Calculated properties

crystal	symmetry	case	theory	result
ZnHgTe2	P3m1	+1.5% biaxial strain in the (11-20) plane	DFT (r2SCAN)	lattice constant a 4.504 Å; lattice constant c 15.02 Å; density 6.653 g/cm³; mean distance to the nearest neighbour 2.736 Å; shortest distance from Hg to its first shell of neighbours 2.821 Å; longest distance from Hg to its first shell of neighbours 2.847 Å
AgRhTe2	R-3m, no. 166	-	DFT (r2SCAN)	lowest optical phonon at the zone centre (negative if imaginary) 45.63 cm⁻¹
SnGe8Pb3	Pmm2, no. 25	-	PET-MAD-S 1.6 (machine-learned potential)	formation energy 0.15 eV per atom
CaHfN2	P4/nmm, no. 129	-	DFT (r2SCAN)	volume 15.7 Å³ per atom
Nb2V2GeSi	P4mm, no. 99	-	DFT (r2SCAN)	volume 15.0 Å³ per atom
Sc3Ru2Rh	P-3m1, no. 164	-	PET-OMAD-S (machine-learned potential)	formation energy -0.70 eV per atom
AlBN2	Pmn21, no. 31	-	rev-vdW-DF2	volume 8.1 Å³ per atom
Y4InGaN6	P2/m	-	DFT-PBEsol	lowest optical phonon at the zone centre (negative if imaginary) -27.89 cm⁻¹